Calculated properties

RhCo (space group P-6m2), -2% biaxial strain in the (0001) plane by DFT-PBE => lattice strain perpendicular to the (0001) planes 1.202 %
HfZrO₄ (space group Cmmm), -1.6% [001] uniaxial strain by DFT-PBEsol => lattice parameter a 6.864 angstrom, lattice constant b 6.878 angstrom, length of lattice vector c 3.169 angstrom, crystallographic density Dx 7.408 g/cm^3, mean NN distance 2.076 angstrom, shortest center-to-vertex distance in the O coordination polyhedron 2.071 angstrom